Calculated properties

According to r2SCAN, Cu15O16 [C2/m] has a magnetic moment of 0.01 μB/atom.

According to HSE06, weberite-type La3TaO7 [Cmcm] has a calculated least direct gap of 5.13 eV and a calculated band gap with spin-orbit coupling of 5.00 eV. When it is measured, the band gap is 4.6 eV (orthorhombic weberite).